Simulation summary

When GST-124 [R3m] is calculated with r2SCAN+rVV10 shifted to the HSE06 gap, the computed E_onset − Eg is 0.06 eV, the photon energy hν at the 10 per micron onset of direct absorption is 0.99 eV, the direct absorption coefficient at 589 nm is 100 per μm and the η_max of an ideal 0.5 μm thick solar cell (direct transitions only) is 9.3 %.
When Rb₂UO₂S₂ [C2/m] is calculated with r2SCAN shifted to the HSE06 gap + spin-orbit coupling, the computed E_onset − Eg is 0.13 eV, the photon energy hν at the 10 per micron onset of direct absorption is 2.74 eV, the direct absorption coefficient at 589 nm is 0.00 per μm and the η_max of an ideal 0.5 μm thick solar cell (direct transitions only) is 12.2 %.
We ran r2SCAN shifted to the HSE06 gap on barium titanium trisulfide [Cmc2₁] and found that its computed E_onset − Eg is 0.53 eV, its photon energy hν at the 10 per micron onset of direct absorption is 1.56 eV, its direct absorption coefficient at 589 nm is 10 per μm and its η_max of an ideal 0.5 μm thick solar cell (direct transitions only) is 15.6 %.
When cesium gold sulfide (CsAu₃S₂) [P3̄m1] is calculated with r2SCAN+rVV10 shifted to the HSE06 gap, the computed E_onset − Eg is 0.09 eV, the photon energy hν at the 10 per micron onset of direct absorption is 3.26 eV, the direct absorption coefficient at 589 nm is 0.00 per μm and the η_max of an ideal 0.5 μm thick solar cell (direct transitions only) is 8.2 %.